At the HSE06 level, a slab model of the (010) surface of La5RuSn2 (thickness ≈ 12 Å, indices referred to the ordered cell, Y substituted for the outermost La) shows a density of states N(E) averaged over approximately E_F ± 0.2 eV of 0.776 states/eV per atom.

At the PBEsol level, a cubic NbW2Mo(110) slab [F-43m, #216] (6.7 Å thick layer) shows a calculated energy band gap of 0.00 eV.

According to PET-MAD-S 1.6 (machine-learned potential), orthorhombic ScIrGa [Pnma, #62] has a Voigt–Reuss–Hill shear modulus of 38.43 GPa, a Young's modulus (Voigt–Reuss–Hill average) of 105.5 GPa, a Poisson's ratio (Hill) of 0.372, a polycrystalline P-wave velocity of 4.339 km s⁻¹, a v_t (polycrystal) of 1.958 km s⁻¹ and a Debye temperature from elastic wave velocities of 255.9 K.

According to HSE03, a neutral Ir vacancy (site 3 of 3) in MoIr5Al4 [P4/mmm] (40-atom cell) has a density of states N(E) averaged over approximately E_F ± 0.4 eV of 0.189 states/eV per atom.

According to r2SCAN, a monoclinic Pb4SnSe2Te3(010) slab [C2/m, #12] (4.4 Å thick layer) has a surface energy of 0.19 J m⁻².

According to r2SCAN, a neutral C vacancy in TaNbC [P3m1] (27-atom cell) has an average outward displacement of the defect's nearest neighbors of 0.046 Å and a maximum host-atom displacement of 0.049 Å.

At the PBEsol level, neutral Pt on the Pd site (Pt_Pd) in hexagonal Ti2Pt3Pd3 [P63/mmc, #194] (vs. pure elements, 48 atoms/cell) shows a formation energy of -0.21 eV.

At the LDA level, an As-for-Te substitution (As_Te) (site 1 of 4) in triclinic WSTe [P1, #1] (1 of 8 replaced) (remark: doubtful: it includes the strain energy of another functional's geometry) shows a ΔE_sub of 0.37 eV.

At the r2SCAN level, rhombohedral Y4CuZn2Ga [R-3m, #166] shows a lattice parameter along the a axis of 5.010 Å and a lattice parameter c of 24.55 Å.

At the HSE06 level, neutral As on the Ga site (As_Ga) (site 1 of 5) in orthorhombic InGa7P2As6 [Cmm2, #35] (32-atom simulation cell) shows a calculated E_LUMO − E_HOMO of 0.154 eV.

At the PBEsol level, a tetragonal Ti4MnCo5(110) slab [P4/mmm, #123] (6.2 Å thick layer) shows a work function of 4.35 eV.

According to PBEsol, TbAl2 [I41/amd] has a volume of 19.6 Å^3/atom.